Simulation summary

low-density non-crystalline InGaZnO<sub>4</sub> (mass density 5.24 g/cm³), O atom (bonded to 2 In and 1 Zn; 3.95 Å from the defect) at interstitial H (charge -1; as a hydroxyl; nearest metals Zn at 2.4 Å, Zn at 2.4 Å, Ga at 2.7 Å, In at 3.0 Å and Zn at 3.4 Å) / r2SCAN (remark: such values missed their lab check; a learned potential made the glass; metals trap two of the electrons, and in HSE06 such forms are almost never as stable as charge +1; includes a lasting rearrangement of the glass) / quadrupole coupling C_Q of ¹⁷O: 5.12 MHz / field-gradient asymmetry η: 0.89
the gas-phase dissociation Zn(NH2)2⁺ → Zn(NH2) + NH2⁺ / ωB97M-V//ωB97X-D3(BJ) (remark: not checked against measurements) / dissociation energy at 0 K: 5.95 eV